First-principles data

Crystal; Space group; lab value; Functional; Remark; Calculated E_g [eV]
antimony (Sb); P6₃/mmc; Sb (amorphous): band gap 0.1 eV; DFT-HSE06; doubtful: it relaxed to a cell whose proportions differ from the given one's by over 8%; 0.00